First-principles data

## La3Zn (P4/mmm)
WC results
near-Fermi-level density of states (DOS, window half-width ≈ 0.2 eV): 1.287 states/eV per atom
average band velocity magnitude at EF: 3.294 10⁵ m/s

## PtScMg (Cmcm)
GGA-PBEsol results
elastic-constant Debye temperature TD: 291.3 K

## Pb₃ZrHf₂ (Cmmm)
HSE results
bulk modulus: 96 GPa

## Sn₂Ge₃SeTe₄ (R3m), under biaxial strain of -0.8% in the (112̄0) plane
HSE results
calculated band gap: 0.46 eV

## MgHgZnS3 (Cm)
GGA-PBEsol results
conduction-band effective mass: 0.16 m₀

## RuCrTa₂N₂ (P4mm)
HSE results
calculated band gap: 0.00 eV

## AuCu2SbS4 (I-42m)
r²SCAN results
a-axis lattice constant: 5.527 Å
c-axis length: 10.81 Å
mass density: 5.771 g/cm^3
⟨dNN⟩: 2.338 Å
shortest Au–neighbor distance in the first coordination shell: 2.495 Å
first-shell Au bond distance (max.): 2.495 Å

## Sn2Ge3 (R3m)
optB86b-vdW results
remark: doubtful: it includes the strain energy of another functional's geometry
ΔEf: 0.04 eV per atom